{"formula": "product complex of the gas-phase ligand exchange Pt(CH3)2(cod) + BH3 → PtH(CH3)(cod) + BH2CH3", "case": "singlet; cod: 1,5-cyclooctadiene", "xc": "ωB97M-V//ωB97X-D3(BJ)", "remark": "not checked against measurements", "ΔH(298 K) relative to separated reactants [kJ mol⁻¹]": -129.3}
{"formula": "product complex for the gas-phase ligand-exchange reaction Ta(CH3)3Cl2 + BH3 → TaH(CH3)2Cl2 + BH2CH3", "case": "in the singlet electronic state", "xc": "PBE0-D3(BJ)//ωB97X-D3(BJ)", "remark": "not checked against measurements", "ΔH(298 K) relative to separated reactants [kJ mol⁻¹]": -166.5}